formula & symmetry & case & method & remark & result \\
\hline
aminated monoclinic HfO2(001), with 3.8 bridging NH2 and 3.8 bridging OH per nm², after replacing 2.8 NH2 per nm² by F & - & periodic surface cell, 1.05 nm² in area & r2SCAN+rVV10 & the starting surface has a lower form & average Bader charge on added F atoms coordinated to 2 Hf -0.77 e; ⟨d(F–Hf)⟩ for added F bonded to 2 Hf 2.132 angstrom \\
gaseous FeI(CO)3 & - & name: tricarbonyliodoiron & ωB97M-V//ωB97X-D3(BJ) & not checked against measurements; far from the other functionals; a ground state's spin is unsure & adiabatic ionization energy 7.53 eV \\
the reaction Ta(N(CH3)2)3(NH2)* + H* → Ta(N(CH3)2)2(NH2)* + HN(CH3)2* on N-terminated ε-TaN(10-11) & - & - & optB88-vdW//rev-vdW-DF2 & the same calculation in rev-vdW-DF2 missed its lab check & ΔE‡ from the separately adsorbed reactants 2.15 eV \\
gaseous ZrEt4 & - & name: tetraethylzirconium & B2GP-PLYP-D3(BJ)//ωB97X-D3(BJ) & not checked against measurements & ionisation energy (vertical) 8.53 eV; adiabatic ionization energy (AIE) including structural rearrangement of the cation 7.18 eV; adiabatic electron affinity E$_{ea}$ 0.01 eV; VDE (anion) 0.54 eV \\
ruthenium adatom on rhodium (111) & - & - & GGA-PBEsol & functionals disagree on its spin & d$_{TS}$(ad–Rh), shortest, lowest-barrier hop 2.33 angstrom; height above the topmost atom of the clean surface at the saddle point of the lowest-barrier hop 1.83 angstrom; q$_{Bader}$ at the saddle point of the easiest hop 0.20 e; magnitude of the adatom's Hirshfeld spin moment at the transition state of the lowest-barrier hop 1.78 Bohr magnetons \\
hydroxylated monoclinic ZrO$_{2}$(-111) facet bearing 4.5 bridging OH groups per square nanometer & - & reaction O-H* + Ru(tmm)(CO)3 → O-Ru(CO)3(tmm·H)* (Ru(tmm)(CO)3 = tricarbonyl(trimethylenemethane)ruthenium) at a full inhibitor layer of butylphosphonic acid (bound by BuPO3H2 + OH* → PC4H10O3* + H2O; 4.5 per nm²), 1.33 nm² periodic slab, gas held at 10 Pa & transition-state theory on ωB97M-V//r2SCAN+rVV10 & not checked against measurements; a structure isn't fully relaxed; from a constrained structure, not a true saddle; other bonds change too; the reference layer relaxed to a lower form; with estimated vibrations & log10 of the forward rate constant from the adsorbed state (s⁻¹) at 250 °C -59.5 \\
amorphous oxide with a metal composition of In:Ga:Zn = 2:1:1 & - & O atom (bonded to 1 In and 2 Zn; 3.98 Å from the defect) at interstitial H (charge +1; as a hydroxyl; nearest metals In at 2.6 Å, Ga at 2.6 Å, In at 2.7 Å, Ga at 2.8 Å and In at 2.8 Å) & HSE06 on r2SCAN geometries & such values missed their lab check; a learned potential made the glass & ¹⁷O quadrupole coupling constant (C_Q) 4.40 MHz \\
reaction of adsorbed TiBr with adsorbed H to give adsorbed Ti and adsorbed HBr on N/Ti-terminated TiN(100) & - & - & harmonic transition-state theory on RPBE//rev-vdW-DF2 & freeing the products takes more than this barrier; no saddle, and the path may rise further; a reactant or product has no intact minimum & lg(k$_{f}$/s⁻¹) at 200 °C, site-normalised, unit coverages -10.8; lg(k$_{f}$/s⁻¹) at 300 °C, site-normalised, unit coverages -6.7; lg(k$_{f}$/s⁻¹) at 400 °C, site-normalised, unit coverages -3.9 \\
W(110) with 3.5 Cl per nm² on its terrace & - & etch step *WOCl2 + *Cl → WOCl3(g) (the W is an adatom, and takes Cl from the terrace), 1.13 nm² cell & transition-state theory on r2SCAN+rVV10 & not checked against measurements; a higher saddle may lie on the way; the products lie above the transition state & log10(k/s⁻¹) for barrier crossing at 25 °C 1.0; log10(k/s⁻¹) for barrier crossing at 250 °C 5.8; log10(k/s⁻¹) for barrier crossing at 600 °C 8.4 \\
the gas-phase reaction SiCl3I → SiCl2I + Cl & - & - & CCSD(T)//PBE0-D3(BJ) & - & bond dissociation enthalpy (BDE) at 298 K 438.4 kJ mol⁻¹ \\
Ti(CH3CH(CH3)O)(CH3C(CH3)O) adsorbed on Si/Ti-terminated Ti5Si3(0001) & - & - & r2SCAN+rVV10//rev-vdW-DF2 & the same calculation in rev-vdW-DF2 missed its lab check; run without spin, with rev-vdW-DF2's change with spin added; the program warned about an electronic state & formation energy relative to Ti(s), CH$_{4}$(g), H$_{2}$O(g) and H$_{2}$(g) 0.03 eV \\
B-niobium pentoxide & - & As$_{\mathrm{Nb}}$ center & r2SCAN with HSE06 band edges & the carriers may be the host's own; a charge may not be stable; the host's gap is unsure; the carriers probably lie mostly on the host's atoms & ε(4+/0) − E$_{v}$ 1.00 eV; E$_{c}$ − ε(4+/0) 3.06 eV \\
the gas-phase dissociative ionization e⁻ + CHF2CHF → C2HF3⁺ + H + 2 e⁻ & - & parent molecule: 1,2,2-trifluoroethyl radical & PBE0-D3(BJ)//ωB97X-D3(BJ) & not checked against measurements & thermodynamic threshold energy at 0 K 11.62 eV \\
free pair of neutral cobalt and molybdenum atoms & - & lowest potential curve found, separated-atom asymptote set to zero & scalar-relativistic CCSD(T) & not checked against measurements & interaction energy at a separation of 0.3 Å 7399.4 eV; interaction energy at a separation of 0.35 Å 4949.9 eV; interaction energy at a separation of 0.4 Å 3449.1 eV; interaction energy at a separation of 0.45 Å 2458.6 eV; interaction energy at a separation of 0.5 Å 1796.6 eV; interaction energy at a separation of 0.6 Å 997.0 eV \\
oxygen-vacancy–fluorine complex near the interface of an amorphous HfO$_{2}$ film on amorphous InGaZnO$_{4}$ & - & 2.4 angstroms inside the InGaZnO$_{4}$ (amorphous) from interface 1 & HISS & one site in one model; shallow levels aren't counted; includes a wider rearrangement of the stack & stable defect charge from VBM to CBM of amorphous InGaZnO$_{4}$ 1 e \\
Ru & P63/mmc & free-standing 0.68 nm thick (11-20) film, 5 atomic layers, 300 K, current along [0001], by projection on atomic spheres & r²SCAN & magnetic here, unlike the bulk, perhaps spuriously; functionals differ widely on its moments & G$_{layer}$/G$_{total}$ (ballistic, layer 1 from the top) 22.7 %; G$_{layer}$/G$_{total}$ (ballistic, layer 2 from the top) 18.0 %; G$_{layer}$/G$_{total}$ (ballistic, layer 3 from the top) 18.6 % \\
the gas-phase dissociative ionization e⁻ + ZrClBr3 → ZrBr3 + Cl⁺ + 2 e⁻ & - & - & ωB97M-V//ωB97X-D3(BJ) & not checked against measurements & thermodynamic threshold energy at 0 K 17.81 eV \\
amorphous In-Ga-Zn oxide (In:Ga:Zn = 4:2:3) & - & In atom (bonded to 6 O; 3.72 Å from the defect) at interstitial H (charge -1; as a hydroxyl; nearest metals Ga at 2.4 Å, Zn at 2.5 Å, Ga at 2.8 Å, Ga at 2.9 Å and In at 3.0 Å) & r²SCAN & such values missed their lab check, which had only other elements; a learned potential made the glass; it may ionize in a larger cell; metals trap two of the electrons, and in HSE06 such forms are almost never as stable as charge +1; includes a lasting rearrangement of the glass & C_Q (e²qQ/h) of ¹¹⁵In 154 MHz; electric-field-gradient (EFG) asymmetry η 0.65 \\
tetragonal strontium titanate & I4/mcm & Al$_{\mathrm{Ti}}$ center, charge +1, spin 1, about C1 symmetry, nucleus: O with 1 Al at 1.89 Å, 1 Ti at 1.95 Å and 3 Sr at 2.77 to 2.82 Å, 2.61 Å from the atom with the most spin & HSE & some of the distortion may be the host's own & oxygen-17 hyperfine interaction tensor eigenvalue closest to zero 0.98 MHz; intermediate-magnitude principal value of the ¹⁷O hyperfine tensor -15.0 MHz; principal component of A(¹⁷O) with the largest absolute value -17.6 MHz; A$_{iso}$^core(¹⁷O) 9.77 MHz \\
the reaction Al(N(CH3)2)2(EtCp)* → Al(N(CH3)2)2* + (EtCp)* on Al/Ni-terminated NiAl(110) & - & - & r2SCAN+rVV10//rev-vdW-DF2 & the same calculation in rev-vdW-DF2 missed its lab check; an earlier saddle may be higher & E$_{TS}$ − E$_{IS}$, with the adsorbed reactant as initial state 0.59 eV; E$_{a}$,app (from the gas-phase reactant) -2.17 eV \\
SiMe3Cl adsorbed on bare Ir(111) & - & coverage 0.98 per nm², intact & vdW-DF2 & the same calculation in r2SCAN+rVV10 missed its lab check; at best metastable, as a reacted form is lower in r2SCAN+rVV10 & E$_{ad}$ (negative values indicate attraction to the surface) -0.46 eV \\
orthorhombic molybdenum nickel boride & - & structure optimized with r2SCAN, axes chosen so that c > b > a & r²SCAN & - & Sharvin conductance per unit area through the (111) plane 0.443 ×10¹⁵ S/m² \\
Si$_{30}$C$_{10}$O$_{55}$H$_{30}$ model of organosilicate glass (SiCOH) with a methyl-to-silicon ratio of 1:3 & - & one HCl molecule, guest stationary in the most stable position of one cell, its centre 2.93 Å from the nearest atom of the empty glass, nearest guest–host pair H–O at 1.93 Å & r2SCAN+rVV10 & the glass is a bond-switching model & molecular Bader charge -0.01 e; separation of the bonded atoms in the molecule 1.297 angstrom; maximum atomic displacement of the glass 0.35 angstrom; deformation energy of the glass 0.04 eV \\
titanium carbide & Fm-3m & Ni$_{\mathrm{C}}$ center & RPBE on r2SCAN geometries & not checked against measurements & heat of solution of nickel (references: bulk Ni, diamond-phase carbon) 3.33 eV \\
Al-doped m-HfO$_{2}$ (P21/c), 12.5 cat% Al, with 3.12% compensating O vacancies & - & epitaxially strained to the (001) plane of the polar phase at +2% biaxial strain, in its own lowest-energy orientation, single Hf$_{28}$Al$_{4}$O$_{62}$ SQS & r2SCAN+rVV10 & not checked against measurements & shortest edge length of the pseudo-cubic unit cell 5.040 angstrom; length of the middle pseudocubic axis 5.073 angstrom; largest pseudocubic lattice parameter 5.353 angstrom \\
gaseous tris(isopropylcyclopentadienyl)lanthanum (La(iPrCp)3) & - & C atom (bonded to 3 H and C; the lower in binding energy of 2 such; one of 4 alike), isolated molecule & PBEsol ΔSCF on r2SCAN+rVV10 geometries & its lab check passed, but lacked some of these elements & C 1s ionization potential (IP, relative to vacuum, aligned to one experimental line) 290.17 eV; C 1s core-level shift with respect to C bound to 4 H atoms in gaseous CH$_{4}$ -0.67 eV \\
wurtzite Al0.67Sc0.33N with La on 12.5% of the cation sites & - & stress-free, one quasi-random Al26Sc16La6N48 cell & r²SCAN & the same calculation in r2SCAN+rVV10 missed its lab check & in-plane optical dielectric constant (perpendicular to c) 5.59; ion-clamped dielectric constant parallel to c 5.74 \\
otherwise clean adatom-reconstructed Si(111)-2×2 surface & - & reaction Br* + H* → HBr(g) (recombinative desorption) at an adatom and the nearest rest atom (Si-Br and Ge-H), slab model with a 1.54 nm² lateral cell & RPBE//r2SCAN+rVV10 & r2SCAN+rVV10 missed its lab check on barriers; the saddle may be that of another motion & ΔE‡ 1.71 eV; backward barrier from the adsorbed products -0.03 eV; overall barrier height, largest energy difference between any state and a later, higher one, counting desorption 1.77 eV \\
elementary step Mo(HI)(NH)* → Mo(NH)* + HI* on the Mo/N termination of β-Mo$_{2}$N(001) & - & - & harmonic transition-state theory on optB88-vdW//rev-vdW-DF2 & the same calculation in rev-vdW-DF2 missed its lab check on barriers; the program warned about an electronic state & log10(k$_{rev}$/s⁻¹) at 300 °C, per site at unit coverages 10.7 \\
regular Si-O bond near the interface of monoclinic HfO2(001) on amorphous SiO2 & - & 0.6 Å into the amorphous SiO2 from interface 1, total charge 0, reaction: Si-O + H2 → Si-H + H-O & RPBE & one path at one site in one model; the bonds that change differ from those named; may include a change elsewhere in the stack; not checked against measurements & ΔE$_{IS}$ vs. neutral site + H$_{2}$(g) 0.14 eV; E$_{FS}$ relative to neutral site + H$_{2}$(g) 1.63 eV \\
wurtzite-structure Al$_{0.75}$Sc$_{0.25}$N with 2.08% of its cation sites occupied by Lu & - & zero stress, one Al$_{35}$Sc$_{12}$LuN$_{48}$ special quasirandom structure (SQS) & r2SCAN+rVV10 & - & mass density ρ 3.559 g/cm3; effective polar phonon frequency perpendicular to c 622 1/cm; effective polar phonon frequency (∥ c) 513 1/cm \\
amorphous In-Ga-Zn oxide (In:Ga:Zn = 1:1:2) & - & O atom (of a hydroxyl; neighbours Ga at 1.93 Å (which has 4 O), Zn at 2.06 Å (4 O), Zn at 2.23 Å (5 O); H at 0.995 Å; 0.99 Å from the defect) at an O vacancy holding two H (charge +2; as one H on metal and a hydroxyl; the missing O was bonded to 1 In, 1 Ga and 2 Zn; nearest metals In at 2.0 Å, Zn at 2.2 Å, Zn at 2.4 Å, Ga at 2.6 Å and Zn at 3.5 Å) & r2SCAN ΔSCF & a learned potential made the glass; includes a lasting rearrangement of the glass; without the cell's charged background, about 0.2 eV higher per unit of positive charge & core-electron binding energy shift ΔCEBE of O 1s from the O mean in the defect-free film 1.79 eV \\